reaction Ru(dmbd)(CO)3* → Ru(CH3C(CH2)C(CH2)CH2)(CO)3* + H* on Ru(10-15), dmbd: 2,3-dimethylbutadiene / rev-vdW-DF2 (remark: this method puts whole depositions too far uphill) / reaction energy at infinite separation of the adsorbed species: -0.22 eV